According to perturbation theory (r²SCAN), Ga2Se5 (I4/m) (temperature: 900, bands: hse06, carriers: holes, doping: 19) has an optical dielectric constant (AMSET input) of 9.2.
According to r2SCAN, ordered Ba$_{0.5}$Ca$_{0.5}$LaOF$_{3}$ (Pmma) has a magnetic moment per atom of 0.00 μB/atom.
At the r²SCAN+U level, LaCu2O4 (C2/m) shows a bulk modulus B$_{0}$ of 83 GPa.
According to Boltzmann equation in r²SCAN+U, NiBiO$_{4}$ (I4$_{1}$md) has a relative contribution of phonon coherences to the lattice thermal conductivity at room temperature (BTE, r2SCAN+U) of 3.53 % and a mean fractional phonon linewidth ⟨Γ/ω⟩ at room temperature from r²SCAN+U of 1.6 %.
According to r2SCAN, Zn$_{2}$SiS$_{2}$ (Imm2) has a crystal density of 3.75 g/cm^3, an energy above the convex hull of competing phases of 42 meV/atom and an E$_{coh}$ per atom of 3.45 eV atom⁻¹.
According to r2SCAN, Al$_{3}$B$_{8}$ (Cmmm) has a crystal density of 2.81 g/cm^3, an E$_{coh}$ per atom of 5.49 eV atom⁻¹ and a density of states at the Fermi level of 0.146 per eV per atom.
At the r2SCAN level, ZnGeTeO$_{6}$ (P312) shows a r2SCAN electronic dielectric constant of 4.03.
At the r2SCAN level, HfN (P6$_{3}$/mmc) (wavelength: 1000, thickness: 10) shows a reflectivity difference ΔR between polarisations at λ = 1000 nm of 20 points.
At the r2SCAN level, NbRhO$_{4}$ (I4$_{1}$md) shows a heat of formation of -2.07 eV atom⁻¹.
According to r2SCAN, the (10-10) face of Re$_{2}$WTi (R-3m) has a specific surface energy of 3.63 J/m2.
According to r²SCAN+rVV10, PdBaO$_{3}$ (P6$_{3}$/mmc) has a G-modulus of 62 GPa and a modulus of elasticity of 159 GPa.
According to Boltzmann equation in r²SCAN, GaAlGeSiAs2 (P3m1) has a r2SCAN BTE coherent share of κ$_{lat}$ at room temperature of 0.29 %, a ratio of κ$_{L}$ in the most conductive direction to that in the least conductive at room temperature (Boltzmann transport, r²SCAN) of 1.39, a lattice contribution to the thermal conductivity along the least conducting axis at room temperature, calculated by solving the BTE with the r²SCAN functional of 37.97 W/mK, a mean phonon Γ/ω at room temperature (r2SCAN BTE) of 0.30 % and a Tr(κ$_{L}$)/3 (r2SCAN, T = 300 K) of 47.9 W/mK.